* 2H-MoTe2, external pressure of 1 GPa: rev-vdW-DF2 cell parameter a 3.517 Å, unit cell dimension c 13.85 Å, density ρ 7.860 g/cm^3, mean NN distance 2.726 Å, shortest bond length from Te to its first coordination sphere 2.726 Å, distance from tellurium to the furthest atom in its first coordination sphere 2.726 Å; vs experiment: MoTe2 (2H, P63/mmc) at ambient pressure: a = 3.519, c = 13.964 Å (slightly Te-deficient, MoTe2-x with x 0.01-0.1); MoTe2 (P63/mmc) at ambient pressure: density = 7.7 g/cm³
* PbCdSeTe (R3m): r²SCAN cell parameter a 4.329 Å, unit cell dimension c 21.20 Å, density ρ 7.618 g/cm^3, mean NN distance 2.987 Å, shortest bond length from Pb to its first coordination sphere 3.103 Å, distance from lead to the furthest atom in its first coordination sphere 3.213 Å
* tetragonal GeGa2Te4 (I-4m2, #119), external pressure of 3 GPa: PBEsol cell parameter a 5.647 Å, unit cell dimension c 11.04 Å, density ρ 6.818 g/cm^3, mean NN distance 2.758 Å, average of the 6 shortest interatomic distances from the Ga site 2.800 Å
* monoclinic ordered In0.625Al0.375N (C2/m, #12), (010) biaxial strain, ε = +0.5%: r²SCAN cell parameter a 11.00 Å, b-axis lattice constant 6.275 Å, unit cell dimension c 5.459 Å, density ρ 7.163 g/cm^3, mean NN distance 2.169 Å, shortest bond length from N to its first coordination sphere 2.113 Å
* orthorhombic AlScInN3 (Imm2, #44): PBEsol cell parameter a 3.102 Å, b-axis lattice constant 4.478 Å, unit cell dimension c 9.312 Å, density ρ 5.875 g/cm^3, mean NN distance 2.125 Å
* monoclinic MgMnOSe (Pm, #6): PBE cell parameter a 6.270 Å, b-axis lattice constant 3.321 Å, unit cell dimension c 6.470 Å, density ρ 4.699 g/cm^3, mean NN distance 2.266 Å, lattice parameter β (conventional cell) 113.9 °
* rhombohedral Sn3S2Se4 (R3, #146), external pressure of 0.5 GPa: PBE+D3(BJ) cell parameter a 6.538 Å, unit cell dimension c 17.63 Å, density ρ 5.619 g/cm^3, mean NN distance 2.651 Å, shortest bond length from S to its first coordination sphere 2.608 Å, distance from sulfur to the furthest atom in its first coordination sphere 2.611 Å
* TaNb3As2Bi2 (Cm), -3% biaxial strain in the (010) plane: PBEsol cell parameter a 12.03 Å, b-axis lattice constant 3.709 Å, unit cell dimension c 7.148 Å, density ρ 11.15 g/cm^3, mean NN distance 2.638 Å, shortest bond length from Ta to its first coordination sphere 2.546 Å
* hexagonal Ti6GaPb (P-6m2, #187), external pressure of 2 GPa: PBE cell parameter a 5.815 Å, unit cell dimension c 4.713 Å, density ρ 6.788 g/cm^3, mean NN distance 2.871 Å, shortest bond length from Ga to its first coordination sphere 2.883 Å, distance from gallium to the furthest atom in its first coordination sphere 2.908 Å
* AlYO3 (P3m1): PBEsol cell parameter a 3.316 Å, unit cell dimension c 6.204 Å, density ρ 4.606 g/cm^3, mean NN distance 1.964 Å, shortest bond length from Y to its first coordination sphere 2.168 Å, distance from yttrium to the furthest atom in its first coordination sphere 2.285 Å; vs experiment: AlYO3 (Pnma): density = 5.37 g/cm³ (298 K, Ce-activated)
* tetragonal Sc3InAl2N6 (P4mm, #99): PBE cell parameter a 3.153 Å, unit cell dimension c 13.17 Å, density ρ 4.916 g/cm^3, mean NN distance 2.095 Å, shortest bond length from N to its first coordination sphere 2.043 Å, distance from nitrogen to the furthest atom in its first coordination sphere 2.476 Å
* SnSSe (P63mc): PBE+D3(BJ) cell parameter a 3.750 Å, unit cell dimension c 11.92 Å, density ρ 5.257 g/cm^3, mean NN distance 2.643 Å